Computed values

With PET-OMat-S (machine-learned potential), we obtain for FeIr2Rh [I-4m2] (at 4 GPa) a lowest q = 0 optical phonon frequency ν_opt (minus sign if imaginary) of 140.6 cm-1.
Calculations on 2-manganese tetraphosphide (+1% biaxial strain in the (010) plane) with DD-RSH-CAM (remark: doubtful: the k-points may have missed a band edge, or a crossing of bands) yield a calculated bandgap of 1.86 eV. As measured, unstrained MnP4 (monoclinic 8-layer (8L), C2/c) has a band gap of 0.28 eV (single crystal, thermal gap, twice the resistivity activation energy, resistivity vs temperature).
Calculations on Sn₂PbGeSe₂Te₂ [Pm, #6] (+0.8% biaxial strain in the (001) plane) with LDA yield an atomic volume of 27.5 Å^3/atom.
Calculations on Gd₂AsO₂ [I4/mmm, #139] with r2SCAN yield a C13 of 35.46 GPa, a C33 of 136.7 GPa, a C44 of 13.56 GPa, a largest local magnetic moment (spin contribution) of 6.907 Bohr magnetons, a Poisson's ratio (Hill) of 0.327 and a speed of sound (longitudinal, polycrystalline) of 4.011 km/s.